DFT results

| compound | space group | system | theory | calculated band gap [eV] | measured |
|---|---|---|---|---|---|
| L12 Fe3Ga | Pm-3m | - | LAK | 0.0 | - |
| corundum-type gallium sesquioxide | - | (0001) biaxial strain, ε = -1% | HSE06@PBE | 4.1 | unstrained Ga2O3 (α, corundum, R-3c): band gap = 5.1 eV |